When a substitutional vanadium impurity at the aluminum site in B2 nickel monoaluminide (1 of 16 replaced) is calculated with HSE06 (remark: doubtful), the substitution energy E_sub is 1.14 eV. When the point defect W_Cu in delafossite CuYO2 [R-3m] (1 of 13 replaced) is calculated with LDA (remark: doubtful: it includes the strain energy of another functional's geometry), the substitution energy E_sub is 2.05 eV.